According to r²SCAN+rVV10, orthorhombic CsNa₂TlHfO₄ (Ima2) has a V/N of 20 Å³/atom. At the r²SCAN+rVV10 level, monoclinic Cu₂HgSnTe₂S₂ (C2) shows a V/N of 25 Å³/atom. At the DFT (r2SCAN) level, tetragonal Ni₁₂In₂AlTe₂ (I4mm) shows a V/N of 14 Å³/atom. At the DFT (r2SCAN) level, monoclinic MnTa₃₅N₁₈ (Cm) shows a V/N of 13 Å³/atom.